First-principles data

compound	space group	system	experiment	method	remark	result
NaBH8O7	P-1	-	formation enthalpy -1.288 eV/atom (triclinic, single crystal)	MACE-MPA-0+D3(BJ) (machine-learned potential)	-	formation energy -1.43 eV/atom
HfTaW2Mo2 intermetallic	Imm2, no. 44	-	-	PET-MAD-S 1.6 (machine-learned potential)	-	bulk modulus 198 GPa
fluorite-type SrCl2	-	+1.5% shear strain between [110] and [001]	unstrained SrCl2 (Fm-3m): band gap 7.5 eV	GW (G0W0 from PBE)	-	theoretical band gap 7.55 eV
RbMg2AsSe	I-4m2	-	-	PBE	doubtful	static dielectric constant 11.1
dolomite-type BaB2TiO6	-	-	-	HSEsol	-	theoretical smallest direct gap 4.199 eV
PdNiGe (palladium nickel germanide)	P3m1, no. 156	+1.6% biaxial strain in the (0001) plane	-	MACE-MPA-0 (machine-learned potential)	-	volume 14.3 Å³/atom
CoMo intermetallic	P-6m2, no. 187	-	-	PBE	-	density 9.696 g/cm³; mean distance to the nearest neighbour 2.619 Å; lattice constant a 2.697 Å; lattice constant c 4.212 Å; mean distance from the Mo site to its 12 nearest neighbours 2.658 Å
Al2B2N3P	Pmm2, no. 25	-	-	rev-vdW-DF2	-	density of states within about 0.2 eV of the Fermi level 0.180 states/eV per atom
VCrCN	P4/mmm, no. 123	-	-	LAK	doubtful	magnetic moment 0.47 μB/atom
ordered Sc0.5In0.25Al0.25N	Cmmm, no. 65	-	-	WC	-	formation energy -1.24 eV/atom
ordered MgS0.75Te0.25	Pm, no. 6	+1.5% uniaxial strain along [010]	-	r2SCAN	-	electron effective mass 0.26 m_e
calcium-ferrite-type Co2CaO4	-	+0.5% uniaxial strain along [100]	-	PBEsol	-	theoretical smallest direct gap 0.397 eV
AlIn6P5As2	R3m, no. 160	-	-	LAK	-	hole mass (harmonic mean over directions) 0.258 m_e
Li3SrAlTe4 (lithium strontium aluminum telluride)	P-43m, no. 215	+2% biaxial strain in the (001) plane, other dimensions held	-	PBE	-	mean distance to the nearest neighbour 2.826 Å; shortest distance from Al to its first shell of neighbours 2.688 Å; longest distance from Al to its first shell of neighbours 2.688 Å
BiAsO4	I41/a	-2% biaxial strain in the (001) plane	-	PET-MAD-S 1.6+D3(BJ) (machine-learned potential)	-	energy relative to the unstrained cell 8.805 meV/atom; mean in-plane stress, positive in tension -5.527 GPa
Ba4GeSeTe4	R3m, no. 160	-	-	PBE	-	electron effective mass 0.37 m_e